Calculated properties

Task: estimate the DFT-HSE06 result for Rb3B6O10Cl (R3m).
Answer: calculated least direct gap 6.86 eV and calculated band gap with spin-orbit coupling 6.83 eV

Q: What does DFT-HSE06 give for CuIrO4 (I41md)?
A: The calculated least direct gap is 1.23 eV.

Task: estimate the DFT-HSE06 result for LuZn3P3 (P63/mmc).
Answer: calculated least direct gap 2.10 eV and calculated band gap with spin-orbit coupling 0.89 eV

Task: estimate the DFT-HSE06 result for Tl2MoF6 (P-3m1).
Answer: calculated least direct gap 2.22 eV

Q: What does DFT-r2SCAN give for K2TlGaO4 (I-4)?
A: The calculated least direct gap is 1.84 eV and the calculated band gap with spin-orbit coupling is 1.85 eV.

Q: What does DFT-HSE06 give for C35H27N3O2 (C2)?
A: The calculated least direct gap is 4.19 eV and the calculated band gap with spin-orbit coupling is 4.19 eV.

Task: estimate the r²SCAN+U result for Li2Fe(PO4)2 (P-1).
Answer: calculated least direct gap 1.47 eV

Q: What does DFT-HSE06 give for Li3AmS3 (R-3)?
A: The calculated least direct gap is 1.92 eV.